Computed values

* trivalent silicon defect (neighbors: 2 Ge + 1 Si) near the interface of Si-lattice-matched strained Si0.75Ge0.25(001) with a HfO2-on-SiO2 dielectric, 0.6 Å into the Si0.75Ge0.25 from interface 4, the lower (001) face of Si0.75Ge0.25 against SiO2, total charge 0, reaction: Si-H + HF → Si-F + H2: DFT-HSE06 (remark: one path at one site in one model; the products have a lower arrangement; not checked against measurements) backward barrier 1.87 eV, reaction energy, ΔE -0.14 eV
* silicon dangling bond back-bonded to three silicon atoms near the interface of SiO2 with Si(001), 0.7 Å into the Si from interface 2, total charge 0, reaction: Si-H → bare Si + H on a nearby anion: DFT-r2SCAN (remark: one path at one site in one model; the end is hardly a minimum; the same calculation in HSE06 missed its lab check) backward barrier 0.01 eV, reaction energy, ΔE 2.34 eV